Computed values

According to r2SCAN meta-GGA, hexagonal GaLiC (space group P6_3/mmc) has an electron band mass of 0.28 m_0.
According to r2SCAN+SOC, Sn2InTe4 (space group P2/m) has a calculated band gap of 0.0 eV.